{"formula": "CoNi₃Si₈", "sg": "C2/m", "xc": "CHGNet 0.3.0 (machine-learned potential)", "volume [Å³/atom]": 13.1}